Ga5As4Sb (Cm, monoclinic), ε_[010] = +1.5%, uniaxial / PBEsol / unit-cell parameter a: 13.51 angstrom / cell parameter along the b axis: 4.153 angstrom / c lattice constant: 9.971 angstrom / volumetric mass density: 5.273 g cm⁻³ / ⟨d_NN⟩: 2.480 angstrom / minimum distance from Sb to its nearest neighbors: 2.604 angstrom
GaAl2As3 (I-4m2, tetragonal), (001) biaxial strain, ε = -1% / MACE-MPA-0 (machine-learned potential) / mean atomic volume: 23.3 Å³ per atom
SrCaZr2O6 (P4/mmm, tetragonal) / PBE (remark: doubtful) / hole effective mass m_h* harmonically averaged over directions: 1.287 m0
Pt3NiGeSi3 (Pm, monoclinic), (001) biaxial strain, ε = +0.8% / PBE / unit-cell parameter a: 5.589 angstrom / cell parameter along the b axis: 3.620 angstrom / c lattice constant: 5.985 angstrom / volumetric mass density: 10.98 g cm⁻³ / ⟨d_NN⟩: 2.399 angstrom / minimum distance from Pt to its nearest neighbors: 2.365 angstrom